GW (G₀W₀@r2SCAN) predicts that Pb on the Ga site (PbGa) (site 2 of 2) in orthorhombic Ga4BaO7 [Pmn2_1] (1 in 16) has a computed gap between filled and empty levels of 2.205 eV.
PET-OMAD-S (machine-learned potential) gives Hg4BeSTe4 [Cm] a volume of 30.1 Å³/atom.
HISS gives the monoclinic Pd5Se (010) surface [C2/m] (8.7 Å film) a work function of 5.12 eV.
SevenNet-0 (machine-learned potential) predicts that tetragonal Al3CoRu2 [P4/nmm] has an energy of formation of -0.68 eV/atom.
PET-OMAD-S+D3(BJ) (machine-learned potential) gives the monoclinic NaSbS2 (001) surface [C2/c] (5.7 Å film) a surface energy of 0.48 J/m2.
r2SCAN predicts that BaCaAu2 [P4/mmm] has a density of states within about 0.4 eV of the Fermi level of 0.649 states/eV per atom.
r2SCAN+rVV10 predicts that Fe2Pt2PdNi3 [P4mm] has a density of states within about 0.4 eV of the Fermi level of 0.665 states/eV per atom, a spin polarisation near the Fermi level of -53.72 % and a largest spin moment on one atom of 3.459 μB.
r2SCAN predicts that Br on the Se site (BrSe) in triclinic HfCu2S2Se [P-1] (1 in 4) has a lattice constant a of 3.752 Å, a lattice constant b of 6.953 Å, a lattice constant c of 9.568 Å, a mean distance from the doped site to its 6 nearest neighbours of 2.951 Å and a change in volume per atom of 1.815 %.
PBEsol gives a neutral Te interstitial (Te(i)) in triclinic Ge6SSe4Te [P1] (24-atom cell) a largest shift of a host atom of 1.931 Å.
r2SCAN+SOC gives the orthorhombic IrV2Ti (110) surface [Ama2] (9.8 Å film) a density of states within about 0.2 eV of the Fermi level of 1.044 states/eV per atom.
PBEsol gives orthorhombic NiCoGe [Pmc2_1] a lattice constant a of 3.770 Å, a lattice constant b of 7.160 Å and a lattice constant c of 4.998 Å.
r2SCAN gives Co substituting for Fe (8-fold site) in Fe5Al6 [C2/m] (1 in 15) (remark: doubtful: it relaxed to a cell whose proportions differ from the given one's by over 8%) a substitution energy of -0.75 eV.